Q: What does DFT-r2SCAN give for V5Ru6As in Immm?
A: The net spin moment is 0.00 μB per atom.

Q: What does DFT-r2SCAN give for orthorhombic TaV$_5$Ru$_6$ in Cmmm, #65?
A: The net spin moment is 0.41 μB per atom.

Q: What does DFT-r2SCAN give for tetragonal Fe$_2$CoZn in P4/mmm, #123?
A: The net spin moment is 1.75 μB per atom.

Task: estimate the r2SCAN+U result for triclinic La$_2$Np$_2$O$_9$ in P$\bar{1}$, #2.
Answer: net spin moment 0.00 μB per atom

Task: estimate the DFT-r2SCAN result for Ba2RuOF6 in Cc.
Answer: net spin moment 0.00 μB per atom

Task: estimate the r2SCAN+U result for tetragonal RbTiF4 in P4/mbm, tetragonal.
Answer: net spin moment 0.00 μB per atom

Q: What does r2SCAN+U give for monoclinic Rb$_2$CrPu$_3$O$_{12}$ in C2/m, #12?
A: The net spin moment is 0.44 μB per atom.

Q: What does DFT-r2SCAN give for tetragonal Zr$_2$NbGa$_2$ in P4/mbm, #127?
A: The net spin moment is 0.00 μB per atom.

Q: What does DFT-r2SCAN give for monoclinic La$_4$Mg$_7$Si$_6$ in C2/m, #12?
A: The net spin moment is 0.04 μB per atom.

Q: What does DFT-r2SCAN give for hexagonal La$_2$Ni$_3$Ga in P6$_3$/mmc, #194?
A: The net spin moment is 0.05 μB per atom.

Q: What does DFT-r2SCAN give for orthorhombic VNiRuPt in Pmmm, #47?
A: The net spin moment is 0.16 μB per atom.

Task: estimate the r2SCAN+rVV10 result for trigonal RbPuSnI$_6$ in P312, #149.
Answer: net spin moment 0.56 μB per atom

Q: What does r2SCAN+U+rVV10 give for monoclinic MnGa$_2$I$_8$ in C2/m, #12?
A: The net spin moment is 0.00 μB per atom.

Q: What does r2SCAN+rVV10 give for triclinic C$_{22}$H$_{12}$MnO$_8$ in P$\bar{1}$, #2?
A: The net spin moment is 0.00 μB per atom.

Task: estimate the r2SCAN+U+rVV10 result for rhombohedral Cs$_3$Na$_3$MnCl$_8$ in R$\bar{3}$m, #166.
Answer: net spin moment 0.33 μB per atom

Q: What does r2SCAN+rVV10 give for orthorhombic TlCeHgTe$_3$ in Cmcm, #63?
A: The net spin moment is 0.00 μB per atom.

Q: What does DFT-r2SCAN give for Ba3GdIrO6 in R-3c?
A: The net spin moment is 0.00 μB per atom.

Task: estimate the DFT-r2SCAN result for orthorhombic Ba$_3$CaMg in Cmcm, #63.
Answer: net spin moment 0.00 μB per atom

Task: estimate the r2SCAN+rVV10 result for monoclinic Cs$_2$MnP$_2$Se$_6$ in P2$_1$/c, #14.
Answer: net spin moment 0.00 μB per atom

Q: What does DFT-r2SCAN give for orthorhombic TlIrTeO$_6$ in Imma, #74?
A: The net spin moment is 0.00 μB per atom.

Task: estimate the r2SCAN+rVV10 result for monoclinic V$_3$WSe$_8$ in Cm, #8.
Answer: net spin moment 0.00 μB per atom

Q: What does DFT-r2SCAN give for cubic Ra$_2$ScReO$_6$ in Fm$\bar{3}$m, #225?
A: The net spin moment is 0.00 μB per atom.

Q: What does DFT-r2SCAN give for trigonal AgIrSbO$_6$ in P$\bar{3}$1c, #163?
A: The net spin moment is 0.00 μB per atom.

Q: What does DFT-r2SCAN give for orthorhombic Y$_2$GaGe in Amm2, #38?
A: The net spin moment is 0.00 μB per atom.

Task: estimate the DFT-r2SCAN result for hexagonal La$_{10}$Ga$_3$Bi$_3$ in P$\bar{6}$2m, #189.
Answer: net spin moment 0.00 μB per atom

Task: estimate the DFT-r2SCAN result for orthorhombic CsNpTaO$_6$ in Imma, #74.
Answer: net spin moment 0.00 μB per atom

Task: estimate the r2SCAN+U result for monoclinic Ba$_3$U$_2$O$_7$ in C2, #5.
Answer: net spin moment 0.33 μB per atom

Q: What does DFT-r2SCAN give for rhombohedral ZnMnSeS in R3m, #160?
A: The net spin moment is 0.00 μB per atom.

Q: What does DFT-r2SCAN give for rhombohedral Mo$_2$Fe$_3$Ge in R$\bar{3}$m, #166?
A: The net spin moment is 1.29 μB per atom.

Task: estimate the DFT-r2SCAN result for Ni3In2Te2 in R-3m.
Answer: net spin moment 0.05 μB per atom

Q: What does DFT-r2SCAN give for orthorhombic Cr$_2$IrB$_2$ in Pnnm, #58?
A: The net spin moment is 0.00 μB per atom.

Task: estimate the r2SCAN+rVV10 result for rhombohedral Tl$_4$CePu$_3$Se$_8$ in R$\bar{3}$m, #166.
Answer: net spin moment 0.00 μB per atom